Q: What does transition-state theory on rev-vdW-DF2//r2SCAN+rVV10 give for the reaction O-H* + TiCl4 → O-TiCl3* + HCl at a full inhibitor layer of acetic acid (bound by AcOH + OH* → C2H3O2* + H2O; 3.4 per nm²), less one molecule per cell, on amorphous SiO2 with 4.1 OH per 100 Å² of surface (cell footprint 1.45 nm², gas pressure set to 10 Pa) (remark: not checked against measurements; one patch of a glass that a learned potential made; the slab has a lower form; with estimated vibrations)?
A: The lg(r_net / s⁻¹) per site, competing pathways excluded, T = 150 °C is -2.0, the lg(r_net / s⁻¹) per site, competing pathways excluded, T = 250 °C is -1.6 and the lg(r_net / s⁻¹) per site, competing pathways excluded, T = 350 °C is -1.3.